## Si(100)-(2×1), with one F on each dimer atom, etch step F2(g) → F (on a further Si) + F (on its neighbour Ge and a further Si), with the surface's Ge-Si parted (the first reaction of F2 near the Si-Ge dimer bond of (*Ge)2(*GeF)SiF; Ge in place of three of the site's Si neighbours), 1.18 nm² cell
HSE06-D3(BJ)//r2SCAN+rVV10 results
remark: r2SCAN+rVV10 missed its lab check on barriers; another bond may react more easily
Ea from the adsorbed state: 0.11 eV
TS energy relative to separated reactants: 0.12 eV
Ea,rev: 5.65 eV
overall barrier (largest rise from any state to a later one): 0.12 eV

## clean (100)-oriented TiN surface, reaction [C5H9O2]* + MoCl5 → Cl* + [C5H9O2]MoCl4* at a full inhibitor layer of pivalic acid (bound by tBuCOOH → C5H9O2* + ½ H2; 3.9 per nm²), less one molecule per cell,, lateral cell area: 1.78 nm²
rev-vdW-DF2//r2SCAN+rVV10 results
remark: not checked against measurements; from a constrained structure, not a true saddle; the adsorbed precursor is ionized, so this holds only at about one per cell
activation barrier relative to the adsorbed state: 2.95 eV